Formula, Space group, System, Theory, Remark, Result
ordered Sc0.75In0.25N, #221, -1% biaxial strain in the (001) plane, DFT (LDA), -, cell volume per atom 11 Å³/atom
ScTiHfN, #164, -, PET-MAD-S 1.6 (machine-learned potential), -, VRH shear modulus G 69.84 GPa; aggregate Young's modulus Y (VRH) 176.3 GPa; C11 245.8 GPa; C12 82.86 GPa; C13 53.18 GPa; C33 244.4 GPa
Mn2Pb3Se3Te2, R-3m, -, DFT (r2SCAN), -, ΔE_f -0.6 eV per atom
ZrSn2S4Se2, #12, -1.5% biaxial strain in the (001) plane, HSE06+D3, -, lattice parameter along the a axis 18.95 Å; cell length b 3.640 Å; c-axis length 6.248 Å; volumetric mass density 4.740 g/cm^3; average nearest-neighbor distance 2.577 Å; distance from sulfur to the closest atom in its first coordination shell 2.547 Å
AtIBr2, #36, -, rVV10, -, computed direct band gap 0.865 eV
Zn2CdPb4STe6, #8, -, EV93, -, computed direct band gap 1.294 eV
scheelite-type samarium arsenate, -, -, hybrid DFT (HSE06), -, net magnetization 0.8 μB per atom
ordered Ge0.5Si3.5C, #44, at 1.5 GPa, DFT-PBEsol, -, lattice parameter along the a axis 3.409 Å; cell length b 18.45 Å; c-axis length 4.876 Å; volumetric mass density 3.176 g/cm^3; average nearest-neighbor distance 2.081 Å; distance from carbon to the closest atom in its first coordination shell 1.929 Å
Rb2CdSiTe4, #121, -, hybrid DFT (HSE06), -, electron effective mass m* 0.39 m_e
TiCoNi2, #123, -, DFT (LDA), -, net magnetization 0.1 μB per atom
ordered Ta0.75Nb0.25C, #42, -, PET-OMat-S (machine-learned potential), without LO-TO splitting, top zone-centre optical mode 574 1/cm
Sn3Pt2Se10, P-3m1, +1% biaxial strain in the (0001) plane, r²SCAN+D3(BJ), -, out-of-plane strain normal to (0001) -1.347 %